First-principles data

At the r2SCAN meta-GGA level, the double Shockley-type stacking fault (DSSF) with Zhdanov notation (6,2) on (0001) in SiC (P6<sub>3</sub>mc) (4H polytype, Zhdanov numbers counted towards the Si face, with 10×10²⁰ free holes per cm³) (remark: not checked against measurements) shows a planar fault energy of 5.9 mJ/m². At the HSE06-D3(BJ)//r²SCAN+rVV10 level, the reaction O-H* + Ru(EtCp)(dmpd) → O-Ru(EtCp)* + Hdmpd (Ru(EtCp)(dmpd) = (2,4-dimethylpentadienyl)(ethylcyclopentadienyl)ruthenium) on non-crystalline TiO<sub>2</sub> with 4.1 surface OH groups per square nanometer (1.46 nm² cell) (remark: not checked against measurements; one patch of a glass that a learned potential made) shows a reaction energy from the separated reactants to the adsorbed products of -1.39 eV, an E(separated products) − E(separated reactants) of 0.47 eV and a byproduct desorption energy, E<sub>des</sub> of 1.85 eV. According to HSE06 hybrid DFT, S-substitutional Fe in freestanding ML 2H-MoS<sub>2</sub> (remark: such values missed their lab check) has an E(1+/0) - E<sub>VBM</sub> of 0.84 eV, an E<sub>CBM</sub> - E(1+/0) of 1.39 eV, a Fermi-level position of the +1/0 charge-state transition, with the vacuum level as zero of -5.54 eV, an E(0/1−) - E<sub>VBM</sub> of 1.81 eV, an E<sub>CBM</sub> - E(0/1−) of 0.42 eV and a Fermi-level position of the 0/-1 charge-state transition, with the vacuum level as zero of -4.57 eV. According to r²SCAN+rVV10, the reaction Si-O + HF → Si-F + H-O of one molecule with one Si-O bond in a-Si<sub>2</sub>N<sub>2</sub>O (at one 1.63 Å bond picked for a low transition state, with the attacked Si bonded to 3 O and 1 N, and the leaving O to 2 Si at an angle of 120° to the bond, with the molecule beside it, before it reacts) (remark: a learned potential made the glass) has a net Bader charge of the silicon atom under attack of 3.19 e, a Bader charge on the leaving O atom of -1.62 e, a Bader charge of the fluorine from the molecule of -0.80 e and a partial charge (Bader) on the transferred H of 0.75 e. At the transition-state theory on rev-vdW-DF2//r²SCAN+rVV10 level, the reaction O-H* + Ru(tmm)(CO)3 → O-Ru(CO)3(tmm·H)* (Ru(tmm)(CO)3 = tricarbonyl(trimethylenemethane)ruthenium) at a full inhibitor layer of butanethiol (bound by BuSH + OH* → C4H9S* + H2O; 3.0 per nm²), less one molecule per cell, on hydroxylated m-ZrO<sub>2</sub>(-111) surface (4.5 bridging OH/nm²) (1.33 nm² cell, gas at 10 Pa) (remark: not checked against measurements; an unconfirmed saddle; other bonds change too; the product can fall back, so it assumes a further step that takes 1 s; with estimated vibrations) shows a common logarithm of the net per-site reaction rate in s⁻¹ at 150 °C, competition from other reactions ignored of -13.0, a common logarithm of the net per-site reaction rate in s⁻¹ at 250 °C, competition from other reactions ignored of -13.1 and a common logarithm of the net per-site reaction rate in s⁻¹ at 350 °C, competition from other reactions ignored of -13.2. According to optB88-vdW//rev-vdW-DF2, Al–CH<sub>3</sub> bond cleavage in adsorbed Al(CH<sub>3</sub>), giving Al* + CH<sub>3</sub>*, on Al/Rh-terminated RhAl(110) (remark: this method puts whole depositions too far uphill) has a reaction energy at infinite separation of the adsorbed species of 0.97 eV. According to PBE0-D3(BJ)//ωB97X-D3(BJ), the gas-phase dissociative electron attachment e⁻ + LaMeCl2 → LaMeCl + Cl⁻ (remark: not checked against measurements) has a thermodynamic threshold energy at 0 K of 1.70 eV. At the r²SCAN-D4//ωB97X-D3(BJ) level, the gas-phase dissociative ionization e⁻ + Co(CO)2(NO)(CNMe) → Co(CO)2(CNMe) + NO⁺ + 2 e⁻ (CNMe: methyl isocyanide) (remark: not checked against measurements) shows a thermodynamic threshold energy at 0 K of 12.18 eV. At the rev-vdW-DF2 level, the surface step CH<sub>2</sub>CCH* + O* → CH<sub>2</sub>CC* + OH* on the (111) face of copper (remark: this method missed its lab check) shows an activation energy E<sub>a</sub> (reference: reactants adsorbed separately) of 0.78 eV. At the r2SCAN meta-GGA level, a Zn atom (neighbours O at 1.94, 1.97 and 2.11 Å; H at 1.77 and 1.79 Å; nearest metal In at 2.87 Å; 1.77 Å from the defect) at an O vacancy holding two H (charge 0; as two H on metals; the missing O was bonded to 3 In and 1 Zn; nearest metals Zn at 1.9 Å, In at 2.1 Å, In at 2.2 Å, In at 2.7 Å and Zn at 3.2 Å) in a-InZnO (In:Zn = 1:1) (remark: such values missed their lab check; a learned potential made the glass) shows a ⁶⁷Zn C_Q of 23.5 MHz and an asymmetry parameter of the nuclear quadrupole interaction of 0.25. At the rev-vdW-DF2 level, adsorbed CH<sub>3</sub>N(CH<sub>2</sub>)CH<sub>3</sub> on Al/Ni-terminated NiAl(110) shows a q<sub>ads</sub> (Bader) of -0.45 e, a work function change upon adsorption at one adsorbate per 0.94 nm² of -1.04 eV and a highest harmonic wavenumber of the adsorbate of 3014 cm⁻¹. According to ωB97X-D3(BJ), gaseous RhCp(PH3)⁻ (doublet, anion of: (cyclopentadienyl)(phosphine)rhodium) has a zero-point vibrational energy of 2.960 eV.